When Sr7Bi2Sn23O32 (P1) is calculated with DFT-r2SCAN, the formation enthalpy is -1.72 eV atom⁻¹.